Computed values

parawollastonite (CaSiO3) (P21/c), (10-2) surface, ending in O (out of Ca2O) over 2 Ca (out of Ca2O) and O, from the bulk band edges by r²SCAN => ionization potential 6.06 eV
Ba2Ni2ClF7 (P21/m), (100) surface, ending in 2 F over 2 F and Ba, from the bulk band edges by HSE06 => ionization potential 7.53 eV
MgHgO2 (R-3m), (11-26) surface, ending in O over MgHg, from the bulk band edges by r²SCAN => ionization potential 7.04 eV
CuC₂NH₂Br (1 1 1̄) surface (P1̄), outermost layer Cu, subsurface NH, from the bulk band edges by HSE06 => ionization potential 5.73 eV
K2V3O8 (P4bm), (100) surface, ending in O over K, from the bulk band edges by HSE06 => ionization potential 6.25 eV
Ba₃Sb₄ (1 3 0) surface (Fdd2), outermost layer 0.5 Ba (out of 3 Ba), subsurface half a plane of Sb, half a plane of Sb and Sb, from the bulk band edges by HSE06 => ionization potential 3.84 eV
SbOF₃ (0 1 0) surface (P1̄), outermost layer 2 F, subsurface Sb, from the bulk band edges by HSE06 => ionization potential 10.98 eV
ScLaTeO₆ (101̄2) surface (P3̄1c), outermost layer O, subsurface 2 O, from the bulk band edges by r²SCAN => ionization potential 7.32 eV
Tl₂Se₃ (0 0 1) surface (C2/c), outermost layer Se, subsurface Se and Tl, from the bulk band edges by r2SCAN+rVV10 => ionization potential 5.04 eV
Zn₂Ge₃O₈ (1 1 0) surface (P4₃32), outermost layer half a plane of Ge₂O₄, subsurface 2 O, from the bulk band edges by HSE06 => ionization potential 9.20 eV
CaAl2Si2-type Cd₂BaAs₂ (101̄1) surface, outermost layer Cd, subsurface As, from the bulk band edges by HSE06 => ionization potential 3.89 eV
Ba2MgTeO6 (Fm-3m), (111) surface, ending in half a plane of Mg over BaO3, from the bulk band edges by r²SCAN => ionization potential 4.31 eV
Tl₂Cs₃Cl₉ (112̄0) surface (R3̄c), outermost layer 2 Cl, subsurface 2 Cs, from the bulk band edges by r2SCAN+rVV10 => ionization potential 6.72 eV
Ba₂CuO₆H₆ (0 0 1) surface (P2₁/c), outermost layer half a plane of H, subsurface O, from the bulk band edges by r²SCAN => ionization potential 4.02 eV
AgY₃O₆ (0 0 1) surface (P1̄), outermost layer half a plane of Ag, subsurface O, from the bulk band edges by r²SCAN => ionization potential 6.22 eV
tetragonal MoBaO₄ (1 1 0) surface, outermost layer O, subsurface O, from the bulk band edges by HSE06 => ionization potential 8.21 eV